DFT results

Within r²SCAN, a ZrOsAs(10$\bar{1}$0) slab (P$\bar{6}$2m, #189) (22.7 Å film) is found to have a near-Fermi-level density of states (DOS, window half-width ≈ 0.2 eV) of 0.497 states/eV per atom. Within GGA-PBEsol, Ca4Mg3 (I4/mmm) is found to have a volume per atom of 32 Å³ per atom. Within r²SCAN, the neutral H interstitial (H$_\text{i}$) in Rb$_{2}$CdZn$_{2}$O$_{4}$ (C2/m, #12) (36-atom cell) is found to have a largest displacement of a host atom of 0.254 Å. Within SOGGA11, a neutral U monovacancy (V$_\text{U}$) in UPdSn (P6$_{3}$/mmc, #194) (36-atom cell, from the pure elements) (remark: doubtful: it includes the strain energy of another functional's geometry) is found to have an E$_{form}$ of 0.1 eV. The (100) surface of LiCaBi (Pnma) (3.8 Å film) was studied in HSE06, where its calculated band gap equals 1.4 eV. Within GGA-PBEsol, the (010) surface of TiCu3O4 (Cm) (5.9 Å film) (remark: doubtful: the gap is so narrow that the bands may be crossed or inverted) is found to have a calculated lowest direct bandgap of 0.061 eV. A Sr substitutional on La (Sr$_\text{La}$) (site 1 of 2) in La$_{6}$PtSe$_{5}$ (C2/m, #12) (1 in 18) was studied in GGA-PBEsol, where its ΔE$_{sub}$ equals 0.3 eV. Within LDA, Cu$_{2}$MoSe$_{4}$ (P$\bar{4}$2m, #111) is found to have a volume per atom of 22 Å³ per atom. Within GGA-PBEsol, Nb2AuC (P63/mmc) is found to have a near-Fermi-level density of states (DOS, window half-width ≈ 0.4 eV) of 0.533 states/eV per atom. Within GGA-PBEsol, Sb substituting for Si in Mn2AlSi (P4/mmm) (1 in 8) is found to have a near-Fermi-level density of states (DOS, window half-width ≈ 0.4 eV) of 0.939 states/eV per atom, a spin polarization around the Fermi energy of -59.24 %, a total magnetization of the cell of 19.17 μ_B and a highest spin magnetic moment among all atomic sites of 1.286 μ_B. Within r2SCAN+rVV10, an ultrathin sheet of Hf$_{4}$PtS$_{10}$ (C2/m, #12) (2 layers) is found to have an electron affinity χ of 5.1 eV. The neutral H interstitial (H$_\text{i}$) in RbTl$_{3}$I$_{4}$ (Cmmm, #65) (32-atom cell) was studied in DSH (remark: doubtful), where its calculated largest gap near E$_{F}$ equals 2.038 eV. Within HISS+SOC, an Y$_{5}$TiN$_{6}$(010) slab (C2/m, #12) (15.1 Å film) is found to have a calculated band gap of 0.0 eV. Within r2SCAN0, In5Ga2As7 (R3m) is found to have a calculated largest gap near E$_{F}$ of 1.156 eV and a calculated E$_{gap}$ (HOMO-LUMO) of 1.156 eV. Within r²SCAN, a neutral Ta antisite on the W site (Ta$_\text{W}$) in Ta$_{2}$WAl (P4/mmm, #123) (32-atom cell) is found to have a near-Fermi-level density of states (DOS, window half-width ≈ 0.4 eV) of 0.531 states/eV per atom. Co2NiCu (R3m) was studied in r²SCAN (remark: doubtful: it includes the strain energy of another functional's geometry), where its ΔH$_{f}$ equals 0.0 eV/atom. a CaNbIr$_{2}$Al(100) slab (I$\bar{4}$m2, #119) (4.1 Å film) was studied in SG4 (remark: doubtful: it includes the strain energy of another functional's geometry), where its surface energy equals 1.8 J/m2. Within HSEsol, LiCaCoH$_{6}$ (F$\bar{4}$3m, #216) is found to have a calculated band gap of 4.3 eV. Within HSE06, Ge$_{8}$SSe$_{3}$Te$_{4}$ (Pm, #6) is found to have a calculated largest gap near E$_{F}$ of 0.828 eV and a calculated E$_{gap}$ (HOMO-LUMO) of 0.828 eV. The (110) surface of Mg3IrAu2 (P4/mmm) (4.4 Å film) was studied in HSE03, where its calculated band gap equals 0.0 eV. SrIn$_{5}$ (P6/mmm, #191) was studied in GGA-PBEsol, where its ΔH$_{f}$ equals -0.3 eV/atom. Within r²SCAN, B4PAsBi2 (R3m) is found to have a volume per atom of 16 Å³ per atom. Ge$_{2}$Si$_{5}$ (C2/m, #12) was studied in SevenNet-l3i5 (machine-learned potential), where its ΔH$_{f}$ equals 0.0 eV/atom. Within optB88-vdW, the (010) surface of Cd2Hg2ZnS5 (Cm) (4.1 Å film) is found to have a calculated band gap of 1.9 eV. Within GGA-PBEsol, the (100) surface of Pd8CuIn2 (C2/m) (6.7 Å film) is found to have a surface energy of 1.6 J/m2. a Mg$_{2}$Ni$_{4}$C(001) slab (I4$_{1}$/amd, #141) (11.2 Å film) was studied in BEEF-vdW (remark: doubtful: it includes the strain energy of another functional's geometry), where its surface energy equals 1.4 J/m2. A Nb substitutional on Zr (Nb$_\text{Zr}$) in Zr$_{2}$Si (I4/mcm, #140) (1 in 16) was studied in HSE06, where its ΔE$_{sub}$ equals 0.3 eV. a SrMg$_{2}$Y(110) slab (P4/mmm, #123) (11.1 Å film) was studied in r2SCAN+SOC, where its calculated band gap equals 0.0 eV. A (010)-oriented slab of ScTiGe$_{4}$ (about 9 Å thick (on the ordered crystal's own axes), with La for the outermost Sc) was studied in r²SCAN, where its net spin moment equals 0.1 μB per atom. Ca4CuNi3Si8 (C2/m) was studied in HSE06, where its volume per atom equals 18 Å³ per atom. Within r²SCAN, a Ba$_{2}$PtCu(11$\bar{2}$0) slab (R3m, #160) (8.9 Å film) is found to have an average nearest-neighbor distance of 2.821 Å, a height difference between the highest and lowest nuclei in the film of 6.759 Å and a minimum interatomic distance of 2.498 Å. Within optB88-vdW, a neutral Ag antisite on the Si site (Ag$_\text{Si}$) (site 2 of 2) in La$_{2}$AgSi$_{3}$ (Fmmm, #69) (24-atom cell) is found to have a near-Fermi-level density of states (DOS, window half-width ≈ 0.4 eV) of 0.507 states/eV per atom.